DFT results

DFT (PBEsol) predicts that Ca$_3$AsPO$_8$ in R3m, rhombohedral (+3% uniaxial strain along [11-20], other dimensions held) has a CBM effective mass of 0.50 m_e.
HSE06@PBE predicts that RbInZr$_2$O$_6$ (rubidium indium zirconium oxide) in I$\bar{4}$2m, tetragonal (at 4 GPa) has a calculated VBM–CBM gap of 3.26 eV.